HSE run on Ge monovacancy near the interface between Al2O3 and Ge(001), 7.6 Å into the Ge from interface 1, the upper (001) face of Ge against Al2O3, at a site bonded to 4 Ge (remark: one site in one model; one charge is only metastable; includes a wider rearrangement of the stack; a nearby site is lower; a lower state of another sort isn't counted; not converged with the cell's size; this method missed its lab check) finished: defect level for the vertical transition from charge -3 to -4, measured from the germanium valence band edge = 1.01 eV, reorganization energy in the final charge state, q = -3 → -4 = 0.11 eV, defect level for the vertical transition from charge -4 to -3, measured from the germanium valence band edge = 0.80 eV, reorganization energy in the final charge state, q = -4 → -3 = 0.10 eV, mass-weighted distortion ΔQ (-3/-4) = 2.2 amu^½ Å
HSE run on near-interface O vacancy in GeO2/Ge(111), 3.6 Å into the amorphous GeO2 from interface 1, at a site bonded to 2 Ge (remark: one site in one model; one charge is only metastable; this method missed its lab check) finished: defect level for the vertical transition from charge -2 to -1, measured from the germanium valence band edge = -0.07 eV, reorganization energy in the final charge state, q = -2 → -1 = 1.26 eV, mass-weighted distortion ΔQ (-1/-2) = 14.9 amu^½ Å
HSE run on H_i in the interfacial region of SiO2 on Ge(001), 1.0 Å into the amorphous SiO2 from interface 2, bonded to 1 O at charge +1, bonded to 1 Ge at charge -1 (remark: one site in one model; one charge is only metastable; the H stays a proton, with its electrons on the stack's own atoms; this method missed its lab check; includes rebonding) finished: defect level for the vertical transition from charge 0 to +1, measured from the germanium valence band edge = 0.13 eV, reorganization energy in the final charge state, q = 0 → +1 = 0.71 eV, mass-weighted distortion ΔQ (+1/0) = 6.0 amu^½ Å